Simulation summary

| Compound | Space group | System | Theory | Remark | Result | experimental value |
|---|---|---|---|---|---|---|
| L12 ZrIr3 | Pm-3m | - | r²SCAN+rVV10 | - | density 18.09 g/cm³; energy above competing phases -131 meV/atom; cohesive energy 7.99 eV/atom; states at Fermi level 0.623 per eV per atom | - |
| monoclinic dysprosia | - | - | HSE | 4f levels left out | calculated least direct gap 5.77 eV | Dy2O3 (Ia-3): band gap = 4.9 eV |
| KHI2 | I4/mcm | - | r²SCANh | - | calculated least direct gap 4.89 eV; calculated band gap with spin-orbit coupling 4.46 eV; density 3.49 g/cm³; energy above competing phases 10 meV/atom | - |
| NiCo2Si6 | P-3m1 | - | r²SCAN | - | ratio of the second-greatest to the greatest of the three principal plasma energies 1; share of sunlight that a flat surface absorbs 47 %; transmittance of daylight through a film 10 nm thick 47 %; plasmonic quality −ε1/ε2 at 532 nm 0.00; reflectance at 532 nm 33 %; contrast of the reflectance between polarisations at 532 nm 1 points | - |
| HgMg2 | P4/nmm | - | r²SCAN | - | resistivity times mean free path 10.3 10⁻¹⁶ Ω m²; resistivity times mean free path, along the best axis 9.5 10⁻¹⁶ Ω m²; resistivity times mean free path, along the worst axis 12.4 10⁻¹⁶ Ω m²; spin polarisation of the current, negative for the minority spin 0.00 % | - |
| V6Cd3HgAg2Sr4O24 | P1 | - | r²SCAN | - | density 5.09 g/cm³; energy above competing phases 46 meV/atom; cohesive energy 5.14 eV/atom | - |
| Ni3Cs6As2P4 | Cmcm | - | a fit to the RPA's screening (on r²SCAN's bands) | - | inverse range of the screening 1.15 Å⁻¹ | - |
| Nb7Zr | R-3m | (11-23) surface | r²SCAN | - | work function 3.91 eV | - |
| VTiSrTl5S8 | P2_1 | - | HSE | - | calculated band gap 2.21 eV | - |
| Ca3Zn3Sb4 | I-43d | temperature: 300 | derived from AMSET without the carriers' screening of phonons (r²SCAN's bands fitted to HSE06's, with spin-orbit coupling), and from the phonons' Boltzmann equation (r²SCAN) | - | peak figure of merit with electrons at 300 K for the calculated lattice 0.77 | - |
| SnCdCu2Te3S | Cm | - | r²SCAN+rVV10 | - | bulk modulus 56 GPa | - |
| YMgGe | I4/mmm | - | r²SCAN | - | volume 22.2 Å³/atom | - |